Calculated properties

With CCSD(T)//ωB97X-D3(BJ), we obtain for the gas-phase ion-pair formation e⁻ + GaMe2(NMe3) → GaMe2⁻ + NMe3⁺ + e⁻ (remark: not checked against measurements) a thermochemical threshold at 0 K of 7.63 eV.

With r²SCAN-D4//ωB97X-D3(BJ), we obtain for the gas-phase dissociative ionization e⁻ + PH(NEtMe)2 → P(NEtMe)2 + H⁺ + 2 e⁻ (remark: not checked against measurements) a thermochemical threshold at 0 K of 16.67 eV.

Calculations on the gas-phase dissociative ionization e⁻ + VH(OEt)3 → VH(OEt)2 + OEt⁺ (rearranged) + 2 e⁻ with PBE0-D3(BJ)//ωB97X-D3(BJ) (remark: not checked against measurements) yield a thermochemical threshold at 0 K of 9.58 eV.

Calculations on the gas-phase dissociative electron attachment e⁻ + AsMe2(NHtBu) → AsMe(NHtBu) + CH3⁻ with B2GP-PLYP-D3(BJ)//ωB97X-D3(BJ) (remark: not checked against measurements) yield a thermochemical threshold at 0 K of 2.57 eV.

With PBE0-D3(BJ)//ωB97X-D3(BJ), we obtain for the gas-phase dissociative electron attachment e⁻ + Hf(NMe2)3(NSi2H6) → Hf(NMe2)3⁻ + NSi2H6 (remark: not checked against measurements) a thermochemical threshold at 0 K of 4.90 eV.

With PBE0-D3(BJ)//ωB97X-D3(BJ), we obtain for the hmds⁻ + TiCl3 channel of dissociative electron attachment to gaseous TiCl3(hmds) (hmds: bis(trimethylsilyl)amido) (remark: not checked against measurements) a thermochemical threshold at 0 K of 1.24 eV.

Calculations on the gas-phase dissociative ionization e⁻ + AlMe2(dmae) → AlMe(dmae)⁺ + CH3 + 2 e⁻ (dmae: 2-dimethylaminoethoxo) with CCSD(T)//ωB97X-D3(BJ) (remark: not checked against measurements) yield a thermochemical threshold at 0 K of 8.60 eV.

Calculations on the gas-phase dissociative ionization e⁻ + Sb(NCO)3 → Sb(NCO)2⁺ + NCO + 2 e⁻ with B2GP-PLYP-D3(BJ)//ωB97X-D3(BJ) (remark: not checked against measurements) yield a thermochemical threshold at 0 K of 11.44 eV.

With PBE0-D3(BJ)//ωB97X-D3(BJ), we obtain for the gas-phase ion-pair formation e⁻ + BH(tBu)2 → B(tBu)2⁺ + H⁻ + e⁻ (remark: not checked against measurements) a thermochemical threshold at 0 K of 9.11 eV.

Calculations on the electron-impact appearance of THF⁺ from gaseous Co(CO)(NO)(thf), with neutral Co(CO)(NO) and 2 e⁻ as co-products (thf: tetrahydrofuran) with r²SCAN-D4//ωB97X-D3(BJ) (remark: not checked against measurements) yield a thermochemical threshold at 0 K of 10.11 eV.

Calculations on dissociative ionization of gaseous AsCl2(NiPr2) by electron impact to give AsCl2, rearranged NiPr2⁺ and 2 outgoing electrons with ωB97M-V//ωB97X-D3(BJ) (remark: not checked against measurements) yield a thermochemical threshold at 0 K of 7.13 eV.

With CCSD(T)//ωB97X-D3(BJ), we obtain for the gas-phase ion-pair formation e⁻ + InCl3(OMe2) → InCl2(OMe2)⁺ + Cl⁻ + e⁻ (remark: not checked against measurements) a thermochemical threshold at 0 K of 7.37 eV.